Calculated properties

At the transition-state theory on RPBE with PBEsol's prefactor level, an adsorbed Mn monomer at a type-B step (triangular microfacet) on Rh(111) (remark: the same calculation in r2SCAN+rVV10 missed its lab check on barriers; only a scale, as the barrier is under 3 kT) shows a rate per path of hopping on the terrace (250 °C) of 1.6e+11 s⁻¹ and a rate per path of hopping on the terrace (400 °C) of 2.9e+11 s⁻¹.

According to r2SCAN, a Ga atom (bonded to 4 O; 3.36 Å from the defect) at interstitial H (charge -1; as H on metal; nearest metals Ga at 1.7 Å, Zn at 1.7 Å, Ga at 2.4 Å, In at 2.9 Å and In at 2.9 Å) in amorphous In-Ga-Zn oxide (In:Ga:Zn = 3:2:1) (remark: such values missed their lab check; a learned potential made the glass; usually not the lowest form at this charge) has a quadrupole coupling C_Q of ⁷¹Ga of 15.9 MHz and a field-gradient asymmetry η of 0.28.

At the r2SCAN level, an O atom (bonded to 1 In and 2 Ga; 3.86 Å from the defect) at interstitial H (charge -1; as H on metal; nearest metals In at 1.8 Å, In at 1.8 Å, Ga at 3.0 Å, Ga at 3.1 Å and In at 3.3 Å) in In-Ga-O in the amorphous phase (In:Ga at. ratio 2:1) (remark: not checked against measurements; a learned potential made the glass; usually not the lowest form at this charge; without the cell's charged background, about 0.2 eV higher per unit of positive charge; with the core hole its sign may differ) shows an initial-state O 1s binding-energy shift (relative to its element's mean in the defect-free film) of -0.05 eV and an initial-state O 1s binding-energy shift (relative to the same atom without the defect) of 0.08 eV.

According to r2SCAN on HSE06 geometries, the copper–nitrogen complex (Cu_i–N_O) in m-hafnium(IV) oxide (charge +1, spin 1/2, on the O site with 3 Hf at a mean 2.08 Å, about C1 symmetry, nucleus: Hf with 6 O at 2.05 to 2.25 Å, 1 N at 2.10 Å and 1 Cu at 2.52 Å, 2.52 Å from the atom with the most spin) (remark: hardly checked against measurements for such a metal; the isotropic part lacks core polarization) has an isotropic ¹⁷⁷Hf hyperfine coupling a of -8.14 MHz and an axial ¹⁷⁷Hf hyperfine coupling b (A∥ = a + 2b) of 0.27 MHz.

At the transition-state theory on RPBE with r2SCAN+rVV10's prefactor level, a single Au atom adsorbed at a close-packed step of Ag(100) (remark: the same calculation in r2SCAN+rVV10 missed its lab check on barriers) shows a rate per path of hopping along the step's foot (25 °C) of 7e+07 s⁻¹, a rate per path of hopping along the step's foot (100 °C) of 5.6e+08 s⁻¹, a rate per path of hopping along the step's foot (250 °C) of 6e+09 s⁻¹ and a rate per path of hopping along the step's foot (400 °C) of 2.2e+10 s⁻¹.

At the HSE06 on r2SCAN geometries level, an O atom (bonded to 1 In, 1 Ga and 2 Zn; 2.90 Å from the defect) at interstitial H (charge -1; as a hydroxyl; nearest metals Zn at 2.4 Å, Zn at 2.4 Å, Zn at 2.4 Å, Ga at 2.6 Å and In at 2.7 Å) in amorphous multicomponent oxide with In, Ga and Zn cations in a mole ratio of 5:1:6 (remark: such values missed their lab check; a learned potential made the glass; it may ionize in a larger cell; metals trap two of the electrons, and in HSE06 such forms are almost never as stable as charge +1; includes a lasting rearrangement of the glass) shows a quadrupole coupling C_Q of ¹⁷O of 2.77 MHz.

At the r2SCAN+rVV10 level, the reaction Si-O + HBr → Si-Br + H-O of one molecule with one Si-O bond in SiO2 glass with six Si atoms per OH group (represented by Si36O75H6) (for cleavage of one 1.63 Å bond selected for a low transition-state energy, where the attacked Si has 4 O neighbors and the departing O has 2 Si neighbors, with an Si–O–Si angle of 136°) (remark: the glass is a bond-switching model) shows a calculated gap of the cell at Γ (before the molecule comes) of 6.21 eV, a calculated gap of the cell at Γ (with the molecule beside it, before it reacts) of 5.47 eV, a calculated gap of the cell at Γ (at the transition state) of 4.63 eV and a calculated gap of the cell at Γ (in the product) of 5.62 eV.

According to r2SCAN with semicore states, an O atom (bonded to 2 Ga and 1 Zn at 1.82 to 2.01 Å) in amorphous Ga-Zn oxide (Ga:Zn = 2:1) (defect-free, quenched sample 4) (remark: such values missed their lab check; a learned potential made the glass) has a quadrupole coupling C_Q of ¹⁷O of 5.23 MHz.

At the r2SCAN level, lanthanum diffusion via vacancies in Al1 C1 Ti2 [P63/mmc] (Al-site substitutional–vacancy pair, vacancy also on the Al site) shows a Bader charge of La (at the transition state) of 0.18 e, a magnetic moment of La (at the transition state) of 0 μB, a relaxation volume (at the transition state) of 11.6 Å³, a shortest La-Ti distance (at the transition state) of 2.63 Å and a shortest La-Al distance (at the transition state) of 3.09 Å.

At the r2SCAN+rVV10 on r2SCAN geometries level, one impact of a neutral 5 eV H atom on single-layer WSe2 (incident along the normal, aimed at a point 0.1 Å from the highest W atom, on a line that passes 1.84 Å from Se at the top and 1.87 Å from Se at the top, slab at 0 K, at the moment of the greatest force on the projectile) (remark: not checked against measurements; one trajectory, not a mean) shows a potential energy (relative to the slab at rest and the projectile far away) of 4.91 eV.

At the PBEsol level, the band of the twist of CH2 bonded to C and N (mixed with the rock of CH3 bonded to C; one mode per cell) at the reacting site after the step N-Hf(NH2)(NEtMe)2* + NH3 → N-Hf(NH2)2(NEtMe)* + HNEtMe (earlier: Hf(NEtMe)4 binds at N-H and loses NEtMe as HNEtMe, then NH3 replaces the grafted group's NEtMe with NH2, releasing HNEtMe) on β-Si3N4(0001) with 6.0 NH2 and 6.0 NH per nm² (1.5 nm² cell) (remark: not checked against measurements; the product may have lower forms) shows an infrared intensity (per cell, field normal to the surface) of 0.1 km/mol.

At the r2SCAN+rVV10 level, Re on Mo's site beside O on Se's site in free-standing monolayer 2H-MoSe2 (remark: a lower bound, as the guest's own compounds aren't counted; not checked against measurements) shows a formation energy when neutral (Mo-rich, with Re from hcp Re and O from O2 gas) of -0.61 eV and a formation energy when neutral (Se-rich, with Re from hcp Re and O from O2 gas) of -1.64 eV.